DFT results

With harmonic transition-state theory on r2SCAN+rVV10//rev-vdW-DF2, we obtain for MoO2Cl2* dissociation to MoO2Cl* + Cl* on O/Mo(321) with 10.8 O atoms/nm² (simulation cell of 1.11 nm² in the surface plane) (remark: the same calculation in rev-vdW-DF2 missed its lab check on clean surfaces' barriers; the layer rearranges into a higher form than its reference, and a lower one may exist; may be too fast, as any rise to the separated fragments isn't counted; further bonds break past the saddle) a log10 of the probability of reaction per impinging gas molecule at 300 °C, provided the layer does not block it of 0.0.
Calculations on the reaction Ru(cymene)(chd)* → Ru(chd)* + cymene* on Ru(0001) precovered with 10.1 H per nm² (1.59 nm² cell, chd: 1,3-cyclohexadiene, cymene: p-cymene) with harmonic transition-state theory on r2SCAN+rVV10//rev-vdW-DF2 (remark: the same calculation in rev-vdW-DF2 missed its lab check on clean surfaces' barriers; the search may have missed a lower arrangement of the layer; the path may rise further; any barrier to entering the layer is left out; only an estimate, as no saddle converged; may be too fast, as any rise to the separated fragments isn't counted) yield a log10 of the probability of reaction per impinging gas molecule at 300 °C, provided the layer does not block it of 0.0.